Computed values

crystal; symmetry; case; method; remark; result
Hg3Zn2Te5; R-3m; -; HSE06; doubtful: the k-mesh, or the interpolation on it, may be too coarse; N(E) within ~0.2 eV of E_F 0.390 states/eV per atom
AlFeSn; I4mm, no. 107; -; LAK; doubtful: the run may have ended in a false, metastable or unconverged electronic or spin state; "N(E) within ~0.2 eV of E_F 0.626 states/eV per atom; average electron speed at the Fermi level 2.836 10⁵ m/s; spin polarization ratio near the Fermi energy -54.52 %; highest spin magnetic moment among all atomic sites 1.820 Bohr magnetons"
Sc2LiCu2; I4/mmm; on the lattice of Sc2PtCu2; r2SCAN; -; "N(E) within ~0.2 eV of E_F 0.560 states/eV per atom; isotropic shear modulus μ (Hill approximation) 33.08 GPa; Hill Young's modulus E_H 87.93 GPa; elastic stiffness coefficient c11 108.4 GPa; elastic stiffness coefficient c12 76.30 GPa; elastic stiffness coefficient c13 67.55 GPa"
Cd3Ni2Zr; P6/mmm, no. 191; on the lattice of ZrNi2Zn3; LDA; -; "N(E) within ~0.2 eV of E_F 0.670 states/eV per atom; highest spin magnetic moment among all atomic sites 0.000 Bohr magnetons"